a-InGaZnO₄ (low density, 5.53 g/cc), O atom (bonded to 2 In, 1 Ga and 1 Zn; 3.25 Å from the defect) at an O vacancy (charge 0; the missing O was bonded to 2 In and 1 Ga; nearest metals Ga at 1.2 Å, In at 1.8 Å, In at 2.6 Å, Ga at 3.3 Å and Zn at 3.6 Å) | HSE06 on r2SCAN geometries (remark: such values missed their lab check; a learned potential made the glass) | quadrupole coupling C_Q of ¹⁷O: -2.98 MHz